## K₂MnVF₆ (Fm3̄m)
HSE06 results
calculated band gap: 3.22 eV

## ZrFeCoGa (F4̄3m)
HSE06 results
calculated band gap: 0.00 eV

## V2Rh5Si (Pbam)
r2SCAN results
calculated band gap: 0.00 eV

## Th₂H₂TeS₂ (R3̄m)
HSE06 results
calculated band gap: 3.41 eV